DFT results

Nb3CAs (130) surface in Cmcm, orthorhombic | GGA-PBEsol | surface energy per unit area 1.60 J/m²
Cu3Ni5Mn2Gd2 (001) surface in Cmcm, orthorhombic | r²SCAN | surface energy per unit area 1.80 J/m²
AlMn2Na5F12 (1-10) surface in P-1, triclinic | r²SCAN+U | surface energy per unit area 0.50 J/m²
BiY2Te4 (101) surface in Imma, orthorhombic | r²SCAN+rVV10 | surface energy per unit area 0.45 J/m²
Al2WO6 in P42/mnm, (110) surface | r²SCAN | surface energy per unit area 1.00 J/m²
HfF3 (211) surface in Pm-3m, cubic | r²SCAN+rVV10 | surface energy per unit area 0.53 J/m²
PbLi2Se3 (110) surface in Cmc21, orthorhombic | r²SCAN+rVV10 | surface energy per unit area 0.26 J/m²
Be2W (10-11) surface in P63/mmc, hexagonal | r²SCAN | surface energy per unit area 3.53 J/m²
SbTe2 (11-20) surface in P-3m1, trigonal | r²SCAN+rVV10 (remark: perhaps lowered by a distortion) | surface energy per unit area 0.29 J/m²
PaSn4 in I4/m, (110) surface | GGA-PBEsol | surface energy per unit area 0.83 J/m²
Mg3K6As4S13 (02-21) surface in R3c, rhombohedral | r²SCAN (remark: may be polar) | surface energy per unit area 0.40 J/m²
CoNiPt in P3112, (2-1-12) surface | r²SCAN | surface energy per unit area 2.14 J/m²
BeRbPO4 (011) surface in Pna21, orthorhombic | r²SCAN | surface energy per unit area 0.65 J/m²
Ru3PaB (210) surface in Pm-3m, cubic | r²SCAN | surface energy per unit area 2.65 J/m²
RuB (112) surface in I41md, tetragonal | r²SCAN | surface energy per unit area 2.61 J/m²
BiBaK (102) surface in Pnma, orthorhombic | r²SCAN+rVV10 | surface energy per unit area 0.46 J/m²